With r2SCAN, we obtain for PtIrSr2Ge6 (space group Amm2) a mean distance from Pt to its 5 nearest neighbours of 2.515 Å.
With r2SCAN, we obtain for Sn6PtPdSr2 (space group Amm2) a mean distance from Pt to its 5 nearest neighbours of 2.664 Å.